Calculated properties

formula	symmetry	case	functional	remark	result
B1 magnesium monoxide	-	Ti$_{\mathrm{Mg}}$–Ga$_{\mathrm{Mg}}$ complex, lowest-energy structure taken separately for each charge	DD-r²SCAN	the supercell may bias an open shell's anisotropy; not checked against measurements	(dE_f/dε_∥)_min over orientations, (001) biaxial strain, tension positive, q = -1, E$_F$ = E$_{VBM}$ -264 meV/%; maximum dE_f/dε over defect orientations for biaxial tensile strain in the (001) plane, q = -1, E$_F$ at the VBM -238 meV/%; lowest slope of formation energy vs. tensile strain among defect orientations, uniaxial stress along [110], charge -1, Fermi level at the valence band maximum -167 meV/%; formation energy change per unit tensile strain under [110] uniaxial stress, highest value over orientations, q = -1, E$_F$ at the valence band maximum -57 meV/%
monoclinic HfO2	P21/c	Mg on Hf's site next to Sc on Hf's site, in its lowest form at each charge	HSE06	the supercell may bias an open shell's anisotropy; not checked against measurements	biaxial strain coefficient of the formation energy, (001) plane, tensile strain positive, charge state q = 0 -8 meV/%; ∂E$_{form}$/∂ε for [100] uniaxial loading with free lateral relaxation, tensile strain positive, charge 0 -54 meV/%
alpha-quartz silicon(IV) oxide	-	Zr$_{\mathrm{Si}}$–Zr$_{\mathrm{Si}}$ complex, lowest-energy structure taken separately for each charge	HSE06	the supercell may bias an open shell's anisotropy; depends on the cell's size; not checked against measurements	formation energy shift per percent of tensile biaxial (001) strain, q = +1, at E$_F$ = E$_V$ -85 meV/%; lowest slope of formation energy vs. tensile strain among defect orientations, uniaxial stress along [100], charge +1, Fermi level at the valence band maximum -70 meV/%; formation energy change per unit tensile strain under [100] uniaxial stress, highest value over orientations, q = +1, E$_F$ at the valence band maximum -6 meV/%
C-type yttrium sesquioxide	-	point defect Co$_{\mathrm{Y}}$, lowest-energy structure taken separately for each charge	DD-r²SCAN	the supercell may bias an open shell's anisotropy; not checked against measurements	(dE_f/dε_∥)_min over orientations, (001) biaxial strain, tension positive, q = -2, E$_F$ = E$_{VBM}$ -52 meV/%; maximum dE_f/dε over defect orientations for biaxial tensile strain in the (001) plane, q = -2, E$_F$ at the VBM -21 meV/%; lowest slope of formation energy vs. tensile strain among defect orientations, uniaxial stress along [110], charge -2, Fermi level at the valence band maximum -46 meV/%; formation energy change per unit tensile strain under [110] uniaxial stress, highest value over orientations, q = -2, E$_F$ at the valence band maximum 18 meV/%
bixbyite diindium trioxide	Ia$\bar{3}$, #206	F$_{\mathrm{i}}$–Mo$_{\mathrm{In}}$ complex, lowest-energy structure taken separately for each charge	r2SCAN	the supercell may bias an open shell's anisotropy; not checked against measurements	(dE_f/dε_∥)_min over orientations, (001) biaxial strain, tension positive, q = +1, E$_F$ = E$_{VBM}$ -38 meV/%; maximum dE_f/dε over defect orientations for biaxial tensile strain in the (001) plane, q = +1, E$_F$ at the VBM -2 meV/%; lowest slope of formation energy vs. tensile strain among defect orientations, uniaxial stress along [110], charge +1, Fermi level at the valence band maximum -44 meV/%; formation energy change per unit tensile strain under [110] uniaxial stress, highest value over orientations, q = +1, E$_F$ at the valence band maximum 19 meV/%
rhombohedral perovskite lanthanum aluminium oxide	-	V$_{\mathrm{O}}$–N$_{\mathrm{O}}$ complex, lowest-energy structure taken separately for each charge	DD-r²SCAN	rough, as the host's stress is far from linear; the supercell may bias an open shell's anisotropy; not checked against measurements	biaxial strain coefficient of the formation energy, (001) plane, tensile strain positive, charge state q = 0 -17 meV/%; strain sensitivity of the defect formation energy under [100] uniaxial tensile stress, signed minimum over orientations (q = 0) -60 meV/%; rate of change of the formation energy with uniaxial-stress tensile strain along [100], q = 0, highest value over orientations 41 meV/%
cubic scandium sesquioxide	-	V$_{\mathrm{Sc}}$–Al$_{\mathrm{Sc}}$ complex, lowest-energy structure taken separately for each charge	r2SCAN	the supercell may bias an open shell's anisotropy; not checked against measurements	lowest (most negative or least positive) strain derivative of the formation energy among defect orientations, (001) biaxial tension, q = 0 43 meV/%; biaxial strain coefficient of the defect formation energy ((001) plane, tensile positive), highest value over all orientations, charge state 0 81 meV/%; strain sensitivity of the defect formation energy under [110] uniaxial tensile stress, signed minimum over orientations (q = 0) -25 meV/%; rate of change of the formation energy with uniaxial-stress tensile strain along [110], q = 0, highest value over orientations 87 meV/%
hafnium(IV) silicate	I4$_1$/amd, #141	H$_{\mathrm{i}}$–La$_{\mathrm{Hf}}$ complex, lowest-energy structure taken separately for each charge	HSEsol	the supercell may bias an open shell's anisotropy; not checked against measurements	formation energy shift per percent of tensile biaxial (001) strain, q = +2, at E$_F$ = E$_V$ -286 meV/%; lowest slope of formation energy vs. tensile strain among defect orientations, uniaxial stress along [100], charge +2, Fermi level at the valence band maximum -153 meV/%; formation energy change per unit tensile strain under [100] uniaxial stress, highest value over orientations, q = +2, E$_F$ at the valence band maximum -117 meV/%